Calculated properties

L12 LaTl3 (space group Pm-3m) / DFT-PBEsol / enthalpy of formation: -0.40 eV/atom [experiment: formation enthalpy = -181 kJ/mol (AuCu3 type, 298 K, calorimetry)]
Al3Ga2P4Sb (space group Cm) / DFT-PBE / enthalpy of formation: -0.42 eV/atom
hexagonal MoN (space group No. 194) / DFT-r2SCAN / enthalpy of formation: -0.50 eV/atom [experiment: MoN (phase not stated): formation enthalpy = -17 kcal/mol, or -0.369 eV/atom]
orthorhombic Al$_{3}$N$_{2}$P (space group No. 44) / MACE-MPA-0+D3(BJ) (machine-learned potential) / enthalpy of formation: -1.09 eV/atom
trigonal Ge$_{2}$SbGaTe$_{4}$Se (space group No. 156) / MACE-MPA-0 (machine-learned potential) (remark: doubtful: it includes the strain energy of another functional's geometry) / enthalpy of formation: -0.17 eV/atom
rhombohedral Ba$_{3}$Al$_{3}$SiGe$_{2}$ (space group No. 155) / DFT-PBEsol (remark: doubtful: it includes the strain energy of another functional's geometry) / enthalpy of formation: -0.53 eV/atom
cubic IrSi (space group No. 198) / r²SCAN+rVV10 (remark: doubtful: it includes the strain energy of another functional's geometry) / enthalpy of formation: -0.61 eV/atom [experiment: IrSi (Pnma): formation enthalpy = -134 kJ/mol (298 K)]
HgZn5Te6 (space group Cm) / PBEsol+D3 (remark: doubtful: it includes the strain energy of another functional's geometry) / enthalpy of formation: -0.16 eV/atom
rhombohedral TlGaGe$_{2}$Te$_{2}$ (space group No. 160), nanosheet, 1 layer / DFT (LDA) / enthalpy of formation: -0.06 eV/atom
orthorhombic ordered Sn$_{0.5}$Si$_{0.5}$O$_{2}$ (space group No. 20) / RPBE (remark: doubtful: it includes the strain energy of another functional's geometry) / enthalpy of formation: -1.79 eV/atom
hexagonal ZnSnN$_{2}$ (space group No. 187) / MACE-MPA-0 (machine-learned potential) / enthalpy of formation: 0.19 eV/atom
orthorhombic ordered Sn$_{0.25}$Si$_{0.75}$O$_{2}$ (space group No. 71) / DFT-r2SCAN / enthalpy of formation: -2.53 eV/atom
hexagonal CrNi$_{3}$ (space group No. 187) / DFT-r2SCAN (remark: doubtful: it includes the strain energy of another functional's geometry) / enthalpy of formation: 0.16 eV/atom
MgAl2O4 spinel (space group Fd-3m) / MACE-MPA-0 (machine-learned potential) / enthalpy of formation: -3.13 eV/atom [experiment: formation enthalpy = -2299.1 kJ/mol (298.15 K, oxide melt solution calorimetry)]
Al$_{4}$TeSeO$_{2}$, nanosheet / DFT-PBEsol / enthalpy of formation: -1.23 eV/atom
cubic Y$_{2}$ZnCu (space group No. 225) / PET-MAD-S 1.6 (machine-learned potential) / enthalpy of formation: -0.33 eV/atom